First-principles data

Calculations on Hf₄TaC₅ (R-3m) with revTPSS yield an electronic DOS in a window of about ±0.4 eV centered on the Fermi energy of 0.200 states/eV per atom.
With HSEsol, we obtain for a (010)-oriented film of In₅P₄Sb (approximately 11 Å thick, {110} in cubic notation, with arsenic replacing the outermost phosphorus) a calculated minimum direct energy gap of 1.044 eV.
Calculations on a (110)-oriented film of NbRh₂Al (≈8-Å-thick layer) with DFT-PBEsol yield a workfunction of 4.6 eV.
With rVV10, we obtain for a neutral Te vacancy (site 1 of 3) in Ti2MnTe6 (P-3m1) (36-atom cell, from the pure elements) a formation energy of 1.4 eV.
With DFT-r2SCAN, we obtain for RhZn₈ (I4/mmm) a V/N of 14 Å3/atom.
With DFT-PBEsol, we obtain for KScRu₂O₆ (Imm2) (remark: doubtful) a lowest zone-center optical phonon frequency (negative if imaginary) of 94.93 1/cm.
Calculations on HfZr₇N₈ (P-6m2) with OFR2 yield an electronic DOS in a window of about ±0.4 eV centered on the Fermi energy of 0.273 states/eV per atom.
Calculations on MnPtGe (P-6m2) with DFT-PBEsol yield a calculated E_gap of 0.0 eV.
With HISS, we obtain for PdFeOTe (P4/nmm) a largest local spin magnetic moment μ_spin of 3.657 μB.
Calculations on an In-for-Cd substitution (site 1 of 3) in MgCd₃Hg₂Te₆ (P3m1) (1 of 9 replaced) with DFT-r2SCAN (remark: doubtful) yield an energy of substitution of 0.8 eV.
Calculations on the (11-20) surface of LaCu2InO4 (P-3m1) (3.6 Å film) with MACE-MPA-0 (machine-learned potential) yield a surface energy σ of 0.5 J m⁻².
With DFT-r2SCAN, we obtain for the (110) surface plane of Y₂V₂O₇ (C2/m) (5.3 Å slab) a magnetic moment per atom of 0.2 μB per atom.